DFT results

* LiCu2Ge [Fm-3m]: r2SCAN phonon-limited resistivity at 300 K along the best direction in r2SCAN, with any correction for spin-orbit coupling 7.22 μΩ cm
* Ti6Ga2H [Fm-3m]: r2SCAN phonon-limited resistivity at 300 K along the best direction in r2SCAN, with any correction for spin-orbit coupling 52.07 μΩ cm